Simulation summary

| Formula | Space group | Method | Remark | Formation energy [eV per atom] |
|---|---|---|---|---|
| VNi | P4/mmm, No. 123 | DFT (LDA) | - | -0.22 |
| Ti3PtS4Te4 | P2/m, No. 10 | r2SCAN+rVV10 | - | -0.89 |
| AsS2 | Pa-3 | PET-OMat-S (machine-learned potential) | doubtful: it includes the strain energy of another functional's geometry | 0.27 |
| Y3AgCd2 | P-3m1 | DFT-PBEsol | - | -0.36 |
| ZrNiSi2 | Cmcm, No. 63 | hybrid DFT (HSE06) | - | -0.82 |
| IrTaO4 | P2/c, No. 13 | SevenNet-l3i5 (machine-learned potential) | - | -1.82 |
| Ca2MgNi4Al3 | P-4m2, No. 115 | WC | doubtful: it includes the strain energy of another functional's geometry | -0.34 |
| SrMoF6 | R-3 | DFT-PBEsol | - | -3.01 |